Simulation summary

With HSE06, we obtain for interstitial O in wurtzite GaN (space group P63mc) (charge -1, spin 1/2, about Cs symmetry, nucleus: Ga with 4 N at 1.83 to 1.97 Å, 1.83 Å from the atom with the most spin) (remark: this charge is never the stable one; the isotropic part lacks core polarization) an isotropic ⁶⁹Ga hyperfine coupling a of -91.3 MHz and an axial ⁶⁹Ga hyperfine coupling b (A∥ = a + 2b) of 3.76 MHz.
Calculations on Cu on Ga's site in β-Ga2O3 (space group C2/m) (charge 0, spin 1, on the Ga site with 6 O at a mean 2.00 Å, about Cs symmetry, nucleus: Ga with 6 O at 1.94 to 2.08 Å, 3.07 Å from the atom with the most spin, mean of 2 alike) with HSE06 (remark: the isotropic part lacks core polarization) yield an isotropic ⁶⁹Ga hyperfine coupling a of -13.9 MHz and an axial ⁶⁹Ga hyperfine coupling b (A∥ = a + 2b) of 0.28 MHz.
Calculations on the Al-O pair (Al_{Zn}–O_{i}) in IGZO (InGaZnO4) (space group No. 10) (Ga and Zn ordered in rows, charge 0, spin 1/2, about C1 symmetry, nucleus: Ga with 4 O at 1.82 to 1.91 Å, 3.43 Å from the atom with the most spin) with r²SCAN on HSE06 geometries (remark: this charge is never the stable one; the isotropic part lacks core polarization; in a test radical the isotropic part was over 25% off the all-electron value) yield an isotropic ⁶⁹Ga hyperfine coupling a of -43.5 MHz and an axial ⁶⁹Ga hyperfine coupling b (A∥ = a + 2b) of 3.37 MHz.
Calculations on a vacancy of P in zinc-blende GaP (space group F-43m) (charge +2, spin 1/2, about C3v symmetry, nucleus: Ga with 4 P at 2.35 to 2.40 Å, 3.66 Å from the atom with the most spin, mean of 6 alike) with r²SCAN on HSE06 geometries (remark: this charge is never the stable one; the isotropic part lacks core polarization; in a test radical the isotropic part was over 25% off the all-electron value) yield an isotropic ⁶⁹Ga hyperfine coupling a of 22.3 MHz and an axial ⁶⁹Ga hyperfine coupling b (A∥ = a + 2b) of 1.59 MHz.
With PBEsol on HSE06 geometries, we obtain for the N-vacancy pair (N_{As}–V_{Ga}) in gallium arsenide (GaAs) (charge -2, spin 1/2, about C1 symmetry, nucleus: Ga with 4 As at 2.44 to 2.47 Å, 2.44 Å from the atom with the most spin) (remark: the isotropic part lacks core polarization) an isotropic ⁶⁹Ga hyperfine coupling a of -13.3 MHz and an axial ⁶⁹Ga hyperfine coupling b (A∥ = a + 2b) of 1.92 MHz.